First-principles data

* triclinic Cu2TeI3Br3 [P1]: HSE06+D3(BJ) (remark: doubtful: this method may have relaxed the cell to another structure than the given one) me* 1.72 m0
* KNa2Au3SbP [R3m]: PET-OMat-S+D3(BJ) (machine-learned potential) Voigt–Reuss–Hill shear modulus 13.06 GPa, isotropic Young's modulus in the Voigt–Reuss–Hill (VRH) scheme 34.87 GPa, elastic stiffness constant C11 51.70 GPa, elastic stiffness constant C12 27.83 GPa, elastic stiffness constant C13 24.60 GPa, elastic stiffness constant C33 59.00 GPa
* tetragonal Zr3Pd4P4 [I-42m]: rev-vdW-DF2 volume per atom 17.4 Å³/atom
* hexagonal TeAsCl [P6_3mc], -2.4% strain applied along the [1-100] axis: PET-MAD-S 1.6+D3(BJ) (machine-learned potential) (remark: without LO-TO splitting) highest phonon wavenumber at q = 0 (without LO–TO splitting) 273 cm-1
* trigonal Pb5SnTe6 [P-3m1]: PBEsol volume per atom 33.1 Å³/atom
* rhombohedral Pt2Cu3 [R-3m], -2.4% (0001) biaxial strain: r2SCAN DOS within ~0.2 eV of EF 0.331 states/eV per atom, E_strained − E_unstrained 19.24 meV atom⁻¹, average in-plane normal stress (+ tensile, − compressive) -10.64 GPa
* trigonal Hf3ZrS2 [P-3m1]: r2SCAN mass density 9.776 g/cm3, mean NN distance 2.592 Å, cell parameter a 6.903 Å, c 5.687 Å, mean separation ⟨d⟩ between zirconium and its 3 closest neighbors 2.595 Å, mean separation ⟨d⟩ between hafnium and its 3 closest neighbors 2.592 Å
* tetragonal Ag2HgGeSe4 [I-4]: r2SCAN ΔHf -0.26 eV per atom
* orthorhombic InAlAsP [Pmmn]: r²SCAN-L (remark: doubtful: the cells may differ in a second way, such as a distortion that only some of them made, so their differences needn't come from the stated change) DOS within ~0.2 eV of EF 0.473 states/eV per atom
* TiZnNi6 [Cmmm]: PBEsol Debye temperature derived from elastic moduli 452.1 K
* tetragonal RbMg4Sb3 [P4/mmm], external pressure of 2 GPa: MACE-MPA-0 (machine-learned potential) (remark: without LO-TO splitting) highest phonon wavenumber at q = 0 (without LO–TO splitting) 259 cm-1
* orthorhombic Ta2Al5Co [Cmmm]: EAM (force field) (remark: not the ground state; doubtful: it relaxed to a cell whose proportions differ from the given one's by over 8%) volume per atom 16.0 Å³/atom
* orthorhombic Cu2HgGeSe2Te2 [Fmm2]: PBEsol lowest optical phonon frequency at Γ (imaginary shown as negative) 30.75 cm-1
* hexagonal Cd3Ag3Al2 [P-62m]: BEEF-vdW DOS within ~0.2 eV of EF 0.297 states/eV per atom
* rhombohedral Nb2V3Al [R-3m], -1.2% (11-20) biaxial strain: HSE12s DOS within ~0.2 eV of EF 0.798 states/eV per atom, E_strained − E_unstrained 3.394 meV atom⁻¹, average in-plane normal stress (+ tensile, − compressive) -3.349 GPa
* tetragonal LaCuSb [I4_1md]: MACE-MPA-0 (machine-learned potential) elastic stiffness constant C44 36.75 GPa, VRH Poisson's ratio 0.262, longitudinal wave speed cL in a polycrystal 4.045 km s⁻¹, transverse sound velocity vt of the polycrystalline aggregate 2.297 km s⁻¹, Debye temperature derived from elastic moduli 260.2 K
* trigonal AgNiIn3 [P3m1]: PET-OMat-S (machine-learned potential) elastic stiffness constant C44 28.03 GPa, VRH Poisson's ratio 0.332, longitudinal wave speed cL in a polycrystal 3.531 km s⁻¹, transverse sound velocity vt of the polycrystalline aggregate 1.772 km s⁻¹, Debye temperature derived from elastic moduli 215.8 K
* tetragonal Hg5S2Te3 [I-4m2]: HISS calculated VBM–CBM gap 0.17 eV
* hexagonal LaPdSi [P-6m2], +2.4% [1-100] uniaxial strain, lateral dimensions fixed: AM05 DOS within ~0.2 eV of EF 0.822 states/eV per atom, average Fermi velocity 3.546 10⁵ m/s, E_strained − E_unstrained 5.684 meV atom⁻¹, uniaxial normal stress (compression negative) 3.408 GPa
* monoclinic InSbS4 [P2/m]: rVV10 bulk modulus B 37 GPa
* hexagonal BaRh [P6_3/mmc]: PBEsol+DMFT maximum long-time d-shell magnetic moment in the paramagnetic phase 0.071 Bohr magnetons, maximum instantaneous local moment of a d shell 1.087 Bohr magnetons, mass enhancement m*/m 1.130
* trigonal SnSi4C5 [P3m1]: LDA volume per atom 11.2 Å³/atom
* hexagonal BiSeCl [P6_3mc], using the BiSeBr cell parameters: HSE06+D3 lowest optical phonon frequency at Γ (imaginary shown as negative) 12.36 cm-1
* Pt2B [P63/mmc]: optPBE-vdW ΔHf -0.15 eV per atom
* Y6WO12 [R-3], +1.2% uniaxial strain along [0001]: HSE06 average strain perpendicular to the loading direction -0.316 %
* orthorhombic Sc2TiN2 [Immm]: HSE06 calculated VBM–CBM gap 0.00 eV
* TiPdAs [P-62m]: LDA net spin moment 0.05 μ_B/atom
* cubic Hf2RuZn [Fm-3m]: TM volume per atom 17.1 Å³/atom
* monoclinic Ba2LaZrO6 [C2/m], -2.4% strain applied along the [010] axis: optB86b-vdW DOS within ~0.2 eV of EF 1.044 states/eV per atom
* TaAl2 [Cmmm]: LAK DOS within ~0.2 eV of EF 0.416 states/eV per atom
* tetragonal CaZn4Si3 [P4/mmm]: AM05 DOS within ~0.2 eV of EF 0.212 states/eV per atom
* tetragonal HfRhNiZn [I-4m2]: r2SCAN phonon-limited in-plane resistivity ρab at 300 K 39.67 uOhm cm, e-ph resistivity at 300 K (I ∥ c) 4.993 uOhm cm, electron-phonon coupling parameter 0.226, electron mean free path at 300 K 11.47 nm